Calculated properties

r2SCAN+rVV10 run on cubic NaF(100) grown on tetragonal AgYTe2(001) finished: W_sep = 0.420 J/m², shortest nearest-neighbour distance across the interface = 2.21 Å, interface dipole barrier = -2.02 eV
r2SCAN+rVV10 run on fcc Pt(111) grown on tetragonal Pd4Se(110) finished: W_sep = 3.61 J/m², shortest nearest-neighbour distance across the interface = 2.65 Å, Φ(Pt) − Φ(Pd4Se) = 1.10 eV
r2SCAN+rVV10 run on cubic BN(100) grown on orthorhombic CaZrO3(010) finished: W_sep = 2.96 J/m², shortest nearest-neighbour distance across the interface = 1.38 Å, interface dipole barrier = 1.43 eV
HSE06 + spin-orbit coupling run on In0.125Ga0.875As0.125Sb0.875/In0.4375Al0.5625As0.4375Sb0.5625 on GaSb(001) finished: CBM of In0.4375Al0.5625As0.4375Sb0.5625 relative to In0.125Ga0.875As0.125Sb0.875 = 0.252 eV, VBM of In0.125Ga0.875As0.125Sb0.875 relative to In0.4375Al0.5625As0.4375Sb0.5625 = 0.452 eV, computed Eg(In0.125Ga0.875As0.125Sb0.875) = 0.404 eV, computed Eg(In0.4375Al0.5625As0.4375Sb0.5625) = 1.11 eV
r2SCAN+rVV10 with HSE06 band edges run on cubic CaF2(110)/mullite-type Bi2Al4O9(010) interface finished: VBM of CaF2 relative to Bi2Al4O9 = -2.11 eV, CBM of CaF2 relative to Bi2Al4O9 = 3.53 eV
r²SCAN run on Ta2N3F (P21) finished: computed smallest direct gap = 1.49 eV
r2SCAN+rVV10 with HSE06 band edges run on cubic NaF(100)/cubic CsF(100) interface finished: VBM of NaF relative to CsF = -0.854 eV, CBM of NaF relative to CsF = 0.636 eV
r2SCAN+rVV10 with HSE06 band edges run on tetragonal HgCdTe2(001) [zincblende (100)]/tetragonal Sr4As2O(001) interface finished: VBM of HgCdTe2 relative to Sr4As2O = 0.136 eV, CBM of HgCdTe2 relative to Sr4As2O = -1.18 eV
a dielectric-dependent hybrid + spin-orbit coupling run on PbZr0.25Ti0.75O3/KNbO3 on Ba0.5Pb0.5TiO3(001) finished: VBM of PbZr0.25Ti0.75O3 relative to KNbO3 = 0.864 eV, computed Eg(PbZr0.25Ti0.75O3) = 2.49 eV, computed Eg(KNbO3) = 2.93 eV
r2SCAN+rVV10 with HSE06 band edges run on trigonal La2O3(0001) with an α-Al(111) overlayer, coincidence cell 3 (remark: this method failed a lab check: a barrier's change between two metals on one substrate) finished: n-type Schottky barrier height = 1.56 eV, p-type Schottky barrier height = 3.71 eV
r2SCAN+rVV10 run on fcc Au(100) grown on triclinic In4Sn3O12(001) (remark: this method failed a lab check: work of separation) finished: W_sep = 1.12 J/m²
r2SCAN+rVV10 run on orthorhombic RuB2(001) grown on trirutile MgSb2O6(001) (remark: this method failed a lab check: work of separation) finished: W_sep = 3.12 J/m²
r2SCAN+rVV10 with HSE06 band edges run on monoclinic TaON(100)/monoclinic ScTaO4(010) interface finished: VBM of TaON relative to ScTaO4 = 1.72 eV, CBM of TaON relative to ScTaO4 = -0.991 eV
r2SCAN+rVV10 run on cubic CdF2(111) grown on monoclinic PrNbO4(22-1) finished: W_sep = 1.92 J/m², shortest nearest-neighbour distance across the interface = 2.31 Å, interface dipole barrier = -0.111 eV
r2SCAN+rVV10 with HSE06 band edges run on perovskite YScO3(001) with a cubic FeCo(110) overlayer (remark: this method failed a lab check: a barrier's change between two metals on one substrate) finished: n-type Schottky barrier height = 3.11 eV, p-type Schottky barrier height = 3.19 eV
r2SCAN+rVV10 with HSE06 band edges run on trirutile MgSb2O6(100)/tetragonal ZnF2(100) interface finished: VBM of MgSb2O6 relative to ZnF2 = 1.32 eV, CBM of MgSb2O6 relative to ZnF2 = -1.57 eV
r2SCAN+rVV10 run on cubic GaP(110) grown on monoclinic HfSe3(001), coincidence cell 2 finished: W_sep = 0.246 J/m², shortest nearest-neighbour distance across the interface = 3.44 Å, interface dipole barrier = 0.130 eV
r2SCAN+rVV10 with HSE06 band edges run on hexagonal GaS(0001)/monoclinic AlNbO4(110) interface, coincidence cell 2 finished: VBM of GaS relative to AlNbO4 = 1.96 eV, CBM of GaS relative to AlNbO4 = -0.879 eV
r2SCAN+rVV10 run on Hf5AlSn3 (P63/mcm, #193), partner: MgO(001) finished: interfacial adhesion work with MgO(001) computed using r2SCAN+rVV10 = 0.97 J/m²
r2SCAN+rVV10 run on R-3m MoB2(01-12) on P63mc InN(10-10) finished: shortest nearest-neighbour distance across the interface = 1.44 Å, interface dipole barrier = -0.0572 eV
r2SCAN+rVV10 run on monolayer GaTe on Au(111) finished: work of adhesion W_adh for rigid separation = 0.641 J/m², sheet-to-surface distance = 2.78 Å, WF of the contact = 5.12 eV, vacuum level with the sheet relative to that without it = -0.963 eV
HSE06 + spin-orbit coupling run on Si/Si0.53125Ge0.4375Sn0.03125 interface, (001) orientation, at the in-plane lattice constant of Si0.75Ge0.25 finished: CBM of Si0.53125Ge0.4375Sn0.03125 relative to Si = 0.304 eV, VBM of Si relative to Si0.53125Ge0.4375Sn0.03125 = -0.452 eV, computed Eg(Si) = 0.961 eV, computed Eg(Si0.53125Ge0.4375Sn0.03125) = 0.813 eV
r2SCAN+rVV10 run on Fm-3m ThN(100) on Fm-3m SrO(100) (remark: this method failed a lab check: work of separation) finished: W_sep = 2.05 J/m²
r2SCAN+rVV10 run on rutile RuO2(110) grown on C15 NdMg2(100) finished: W_sep = 6.37 J/m², shortest nearest-neighbour distance across the interface = 1.93 Å, Φ(RuO2) − Φ(NdMg2) = 1.96 eV